We ran HSE06 hybrid DFT on Ba at the K position in CdCsKPb in Ama2 (dopant: Ba, 25%) (remark: doubtful) and found that its net magnetic moment of the simulation cell (spin only) is 0.250 μ_B and its highest spin magnetic moment among all atomic sites is 0.009 μ_B. We ran r²SCAN+rVV10 on a neutral missing Y atom in N2OTaY in Pmc21 (40 atoms per supercell) and found that its net magnetic moment of the simulation cell (spin only) is 3 μ_B and its highest spin magnetic moment among all atomic sites is 0.610 μ_B. We ran r2SCAN meta-GGA on a neutral O vacancy (next to 1 Au and 2 Mn) in MnAuO3 in P21/m (30-atom cell) (remark: not the ground state) and found that its net magnetic moment of the simulation cell (spin only) is 24 μ_B and its highest spin magnetic moment among all atomic sites is 3.477 μ_B. When Au at the Ir position (14-fold site) in Al2CrIr2MgTi2 in P-4m2 (1 in every 8 substituted) is calculated with DFT-LDA (remark: doubtful), the net magnetic moment of the simulation cell (spin only) is 0.117 μ_B. We ran RS-DDH on Zn at the Al position in double perovskite AlO6Sr2Ta in Fm-3m (1 in every 4 substituted) (remark: doubtful) and found that its net magnetic moment of the simulation cell (spin only) is 1 μ_B. We ran DFT (PBEsol) on a neutral missing O atom (site 4 of 4) in Eu3GaO6 in Cmc21 (40 atoms per supercell) and found that its net magnetic moment of the simulation cell (spin only) is 74 μ_B and its highest spin magnetic moment among all atomic sites is 6.188 μ_B. When P at the O position (next to 2 Ca and 4 Sr) in ordered Sr0.75Ca0.25O in Cmmm (1 in every 16 substituted) is calculated with DFT (PBEsol), the net magnetic moment of the simulation cell (spin only) is 1 μ_B and the highest spin magnetic moment among all atomic sites is 0.514 μ_B. We ran optPBE-vdW on Se at the O position (3-fold site) in MgNi4O8 in R-3m (1 in every 16 substituted) (remark: not the ground state) and found that its net magnetic moment of the simulation cell (spin only) is 3.942 μ_B and its highest spin magnetic moment among all atomic sites is 1.553 μ_B. We ran DFT (PBEsol) on Zr substituting for Cd in zinc-blende CdTe in F-43m (1 in 16) (remark: doubtful: the moment doesn't fit the electron count, so bands are partly filled on this k-mesh) and found that its net magnetic moment of the simulation cell (spin only) is 1.75 μ_B and its highest spin magnetic moment among all atomic sites is 0.824 μ_B. We ran AM05 on a neutral missing P atom (site 3 of 4) in ordered AlP0.5As0.5 in P1 (32 atoms per supercell) (remark: doubtful: the moment doesn't fit the electron count, so bands are partly filled on this k-mesh) and found that its net magnetic moment of the simulation cell (spin only) is 0.556 μ_B and its highest spin magnetic moment among all atomic sites is 0.113 μ_B. When Ni at the Al position in delafossite AgAlO2 in R-3m (dopant: Ni, 25%) is calculated with DFT (PBEsol), the net magnetic moment of the simulation cell (spin only) is 1 μ_B and the highest spin magnetic moment among all atomic sites is 0.759 μ_B. When S at the F position in AlCs2F6Na in Fm-3m (1 in every 24 substituted) is calculated with DFT-LDA, the net magnetic moment of the simulation cell (spin only) is 1 μ_B and the highest spin magnetic moment among all atomic sites is 0.913 μ_B. When Fe substituting for In in delafossite AgInO2 in R-3m (1 in 7) is calculated with DFT-LDA, the net magnetic moment of the simulation cell (spin only) is 4.926 μ_B and the highest spin magnetic moment among all atomic sites is 3.807 μ_B. When a neutral P vacancy in Ca3AsP2 in P-62m (36-atom cell) is calculated with r2SCAN meta-GGA, the net magnetic moment of the simulation cell (spin only) is 1 μ_B and the highest spin magnetic moment among all atomic sites is 0.055 μ_B. We ran r²SCAN+rVV10 on Mg at the Ag position in Ag2F5Mn in C2/c (1 in every 8 substituted) and found that its net magnetic moment of the simulation cell (spin only) is 1 μ_B and its highest spin magnetic moment among all atomic sites is 4.345 μ_B. When Bi at the Ni position in La2NiO6Pt in C2/m (1 in every 4 substituted) is calculated with DFT (PBEsol) (remark: not the ground state), the net magnetic moment of the simulation cell (spin only) is 5 μ_B and the highest spin magnetic moment among all atomic sites is 1.380 μ_B. When neutral interstitial P in Ba3Bi2Na3P in P31m (27 atoms per supercell) is calculated with DD-PBE0, the net magnetic moment of the simulation cell (spin only) is 1 μ_B and the highest spin magnetic moment among all atomic sites is 0.111 μ_B. When Nb at the Ge position (site 2 of 2) in α-Ge3N4 (1 in every 12 substituted) is calculated with r2SCAN meta-GGA, the net magnetic moment of the simulation cell (spin only) is 1 μ_B. When Ag substituting for Cu in VAu6Cu in Pmmm (1 in 4) is calculated with r2SCAN meta-GGA, the net magnetic moment of the simulation cell (spin only) is 0.000 μ_B and the highest spin magnetic moment among all atomic sites is 2.791 μ_B. When Sn at the vanadium position in AlO4V in C2/m (1 in every 6 substituted) is calculated with r2SCAN meta-GGA, the net magnetic moment of the simulation cell (spin only) is 1.001 μ_B and the highest spin magnetic moment among all atomic sites is 0.628 μ_B. When Nb at the vanadium position in D022 Pd3V (1 in every 8 substituted) is calculated with r2SCAN meta-GGA (remark: doubtful), the net magnetic moment of the simulation cell (spin only) is 9.367 μ_B. We ran r²SCAN+D3(BJ)-ATM on a neutral Te-on-In antisite defect in BaIn2Te4 in I422 (28 atoms per supercell) and found that its net magnetic moment of the simulation cell (spin only) is 1 μ_B and its highest spin magnetic moment among all atomic sites is 0.287 μ_B. We ran MS0 on a neutral Al-on-Se antisite in AlSeO4F in P-1 (28-atom cell) and found that its net magnetic moment of the simulation cell (spin only) is 3 μ_B and its highest spin magnetic moment among all atomic sites is 0.645 μ_B. We ran SOGGA on Bi at the Pb position in CuPbS3Y in Pnma (1 in every 8 substituted) and found that its net magnetic moment of the simulation cell (spin only) is 0.979 μ_B and its highest spin magnetic moment among all atomic sites is 0.243 μ_B. We ran DFT (PBEsol) on Zn at the Al position in Rh2O3(II)-type Al2O3 (1 in every 16 substituted) (remark: doubtful: the cell isn't fully relaxed) and found that its net magnetic moment of the simulation cell (spin only) is 1 μ_B and its highest spin magnetic moment among all atomic sites is 0.158 μ_B. When Hf at the Y position in O4VY in Cmcm (1 in every 6 substituted) is calculated with PBEsol+U, the net magnetic moment of the simulation cell (spin only) is 0.978 μ_B and the highest spin magnetic moment among all atomic sites is 0.398 μ_B. When Au at the Cu position in CuMgO4Pd in Imma (1 in every 4 substituted) is calculated with DFT (PBEsol) (remark: doubtful: the moment doesn't fit the electron count, so bands are partly filled on this k-mesh), the net magnetic moment of the simulation cell (spin only) is 2.359 μ_B and the highest spin magnetic moment among all atomic sites is 0.565 μ_B. We ran TASK on Re substituting for Si in InSiTe3 in P-31m (16.7% Re) and found that its net magnetic moment of the simulation cell (spin only) is 1 μ_B and its highest spin magnetic moment among all atomic sites is 0.782 μ_B. We ran DFT (PBEsol) on a neutral Mg vacancy in MgCdZn2O4 in P-42m (32-atom cell) and found that its net magnetic moment of the simulation cell (spin only) is 1.933 μ_B and its highest spin magnetic moment among all atomic sites is 0.245 μ_B. We ran TASK on P at the Zn position (4-fold site) in tetragonal O4TiZn2 (1 in every 8 substituted) and found that its net magnetic moment of the simulation cell (spin only) is 1 μ_B and its highest spin magnetic moment among all atomic sites is 0.442 μ_B. When Pb substituting for Al (site 1 of 7) in Al7P5Sb2 in Cm (1 in 21) is calculated with r2SCAN meta-GGA (remark: doubtful), the net magnetic moment of the simulation cell (spin only) is 0.334 μ_B and the highest spin magnetic moment among all atomic sites is 0.042 μ_B. When Ce substituting for Nb in palmierite-type Ba3Nb2O8 in R-3m (1 in 4) is calculated with DFT (PBEsol), the net magnetic moment of the simulation cell (spin only) is 1 μ_B and the highest spin magnetic moment among all atomic sites is 0.232 μ_B.